Compound & Symmetry & System & Theory & M_tot(host cell + one Be atom) − M_tot(host cell) [Bohr magnetons] \\
\hline
V3B2 & P4/mbm, tetragonal & interstitial Be atom (Be_i) & r²SCAN & 0.00 \\